- CsLiCdTeSe (#20): DFT (PBEsol) mean electronic dielectric constant ε∞ 5.713, directionally averaged long-wavelength refractive index 2.390
- ScAlB2N4 (Pm): hybrid DFT (HSE06) calculated bandgap energy 3.58 eV